Computed values

Task: estimate the r2SCAN+U result for CoFeVO4 (Pm).
Answer: volume per atom 11 Å³/atom

Q: What does r²SCAN give for Ta3Tc3BP2 (P-62m)?
A: The ΔH_f is -0.7 eV/atom.

Q: What does HSE give for monoclinic HfO5Y2 (Cc)?
A: The theoretical direct band gap is 4.74 eV and the crystallographic density D_x is 6.68 g/cm³.

Task: estimate the HSE result for orthorhombic sodium silanide (Pnma).
Answer: theoretical energy gap 2.6 eV

Q: What does r²SCAN give for ZrNi2ZnSb2 (R3m)?
A: The volume per atom is 18 Å³/atom.

Task: estimate the r²SCAN result for cubic GdHg (Pm-3m).
Answer: bulk elastic modulus 68 GPa

Task: estimate the r²SCAN result for monoclinic cesium disulfate (C2).
Answer: ΔH_f -1.8 eV/atom

Task: estimate the HSE06+D3 result for monoclinic ClI2O3S (C2/m).
Answer: volume per atom 22 Å³/atom

Task: estimate the AFQMC on cohesion (against r2SCAN) result for rock-salt silver chloride.
Answer: ΔE_coh (AFQMC − DFT) 0.06 eV/atom

Q: What does r²SCAN give for orthorhombic BCRe3 (Cmcm)?
A: The ΔH_f is 0.1 eV/atom.

Q: What does GGA-PBE give for orthorhombic BiCs (P212121)?
A: The volume per atom is 54 Å³/atom.

Q: What does PBE0 give for tetragonal strontium bromide iodide (P4/nmm)?
A: The volume per atom is 35 Å³/atom.